DFT-r2SCAN run on InGaZnO4 in the amorphous phase, Ga atom (bonded to 4 O; 3.91 Å from the defect) at interstitial H (charge +1; as a hydroxyl; nearest metals Zn at 2.2 Å, In at 2.6 Å, Ga at 2.7 Å, In at 2.8 Å and Ga at 2.9 Å) (remark: not checked against measurements; a learned potential made the glass; without the cell's charged background, about 0.2 eV higher per unit of positive charge; with the core hole its sign may differ) finished: initial-state Ga 1s binding-energy shift (relative to its element's mean in the defect-free film) = 0.26 eV, initial-state Ga 1s binding-energy shift (relative to the same atom without the defect) = -0.07 eV
DFT-r2SCAN run on Ga2O3 in the amorphous phase, Ga atom (bonded to 5 O; 3.62 Å from the defect) at interstitial H (charge -1; as H on metal; nearest metals Ga at 1.6 Å, Ga at 2.8 Å, Ga at 2.9 Å, Ga at 3.0 Å and Ga at 3.2 Å) (remark: not checked against measurements; a learned potential made the glass; usually not the lowest form at this charge; without the cell's charged background, about 0.2 eV higher per unit of positive charge; with the core hole its sign may differ) finished: initial-state Ga 1s binding-energy shift (relative to its element's mean in the defect-free film) = -0.42 eV, initial-state Ga 1s binding-energy shift (relative to the same atom without the defect) = -0.22 eV
DFT-r2SCAN run on amorphous phase of In-Ga-Zn-O with 1:3:2 cation stoichiometry, Ga atom (bonded to 4 O; 3.87 Å from the defect) at interstitial H (charge -1; as H on metal; nearest metals Ga at 1.6 Å, Ga at 2.4 Å, Zn at 2.4 Å, Ga at 2.8 Å and Zn at 2.9 Å) (remark: not checked against measurements; a learned potential made the glass; usually not the lowest form at this charge; includes a lasting rearrangement of the glass; without the cell's charged background, about 0.2 eV higher per unit of positive charge; with the core hole its sign may differ) finished: initial-state Ga 1s binding-energy shift (relative to its element's mean in the defect-free film) = -0.11 eV, initial-state Ga 1s binding-energy shift (relative to the same atom without the defect) = -0.51 eV
DFT-r2SCAN run on amorphous phase of In-Ga-Zn-O with 2:1:2 cation stoichiometry, Ga atom (neighbours O at 1.88, 1.88 and 1.90 Å; H at 1.57 Å; nearest metal In at 2.98 Å; 1.57 Å from the defect) at an O vacancy holding one H (charge +1; as H on metal; the missing O was bonded to 3 In and 1 Ga; nearest metals Ga at 1.8 Å, In at 2.4 Å, In at 2.5 Å, In at 2.5 Å and Ga at 3.6 Å) (remark: not checked against measurements; a learned potential made the glass; without the cell's charged background, about 0.2 eV higher per unit of positive charge; with the core hole its sign may differ) finished: initial-state Ga 1s binding-energy shift (relative to its element's mean in the defect-free film) = 0.53 eV, initial-state Ga 1s binding-energy shift (relative to the same atom without the defect) = 0.27 eV
DFT-r2SCAN run on amorphous phase of In-Ga-Zn-O with 2:1:1 cation stoichiometry, Ga atom (bonded to 4 O; to 5 O without the defect; 2.18 Å from the defect) at an O vacancy (charge +2; the missing O was bonded to 1 In, 2 Ga and 1 Zn; nearest metals Ga at 2.1 Å, Ga at 2.2 Å, In at 2.7 Å, Ga at 3.0 Å and Zn at 3.1 Å) (remark: not checked against measurements; a learned potential made the glass; includes a lasting rearrangement of the glass; without the cell's charged background, about 0.2 eV higher per unit of positive charge; with the core hole its sign may differ) finished: initial-state Ga 1s binding-energy shift (relative to its element's mean in the defect-free film) = 0.38 eV, initial-state Ga 1s binding-energy shift (relative to the same atom without the defect) = 0.21 eV